Simulation summary

NaAuF2 (R-3m) / DFT (r2SCAN) / mass density: 7.17 g/cc / ΔE vs. competing phases: 51 meV/atom / atomisation energy per atom: 3.45 eV per atom
trigonal CaICl (P3m1, #156) / rev-vdW-DF2 / mass density: 3.36 g/cc / ΔE vs. competing phases: 27 meV/atom
Bi2OS2 (P4/nmm) / r2SCAN+rVV10 / mass density: 7.63 g/cc / ΔE vs. competing phases: -5 meV/atom / atomisation energy per atom: 3.61 eV per atom
trigonal WBe2B2 (P-3m1, #164) / DFT (r2SCAN) / mass density: 8.17 g/cc / ΔE vs. competing phases: 113 meV/atom / atomisation energy per atom: 5.72 eV per atom / DOS at E_F: 0.07 per eV per atom